Simulation summary

r2SCAN+D3(BJ) run on PNO2F6 (C2/m) finished: theoretical band gap E_g = 3.84 eV
PET-OMat-S (machine-learned potential) run on Nd₂Cu₂Cd (#71) (remark: without LO-TO splitting) finished: highest-frequency Γ mode without LO–TO splitting = 173 cm^-1
MS2 run on GeSeTe, sheet, +0.5% biaxial strain in its plane finished: density of states N(E) averaged over approximately E_F ± 0.2 eV = 0.463 states/eV per atom, energy difference ΔE with respect to the unstrained lattice = 0.205 meV atom⁻¹, mean in-plane 2D stress (positive = tensile) = 0.413 N/m
r2SCAN run on monoclinic Cu₂SiS₃, -1.5% biaxial strain in the (001) plane finished: atomic volume = 17.1 A^3/atom
HSE06 run on Ta2CrSi2C5 (P3m1) (remark: doubtful) finished: density of states N(E) averaged over approximately E_F ± 0.4 eV = 0.152 states/eV per atom, spin polarization around the Fermi energy = -4.16 %, maximum spin magnetic moment on a single atom = 2.416 Bohr magnetons
HSE06 run on BaSr2Mg3O6 (C2), +4.5% shear strain between [100] and [010] finished: theoretical band gap E_g = 4.62 eV
r2SCAN run on NiSi (Pmmn), +1.12% shear strain between [001] and [010] finished: nearest-neighbor distance averaged over all atoms = 2.333 angstrom, minimum first-shell distance around Si = 2.333 angstrom, largest Si–ligand distance in the first coordination shell = 2.379 angstrom
HSE06+D3 run on As₂S₃ (#2) finished: largest S–ligand distance in the first coordination shell = 2.264 angstrom